sodium triselenide (Na2Se3) (Pnma), nitrogen-for-selenium substitution, 4c site (0.38, 0.25, 0.2), most favorable growth conditions for this defect; r2SCAN with HSE06 band edges (remark: further charges may be stable); defect formation energy at mid-gap 3.47 eV
zinc-blende gallium(III) arsenide, interstitial tungsten, at the allowed chemical potentials that minimize its formation energy; r2SCAN with HSE06 band edges; defect formation energy at mid-gap 5.00 eV
barium hexafluoroantimonate (BaSb2F12) (P-1), sulfur-for-fluorine substitution, Wyckoff 2i, x = 0.24, y = 0.4, z = 0.55, growth conditions giving the defect its lowest formation energy; r2SCAN+rVV10 with HSE06 band edges (remark: further charges may be stable); defect formation energy at mid-gap 1.76 eV
CaIn2F8 (C2/m), Zr on In's site, in the growth that favours it most; r2SCAN with HSE06 band edges (remark: further charges may be stable); defect formation energy at mid-gap -1.58 eV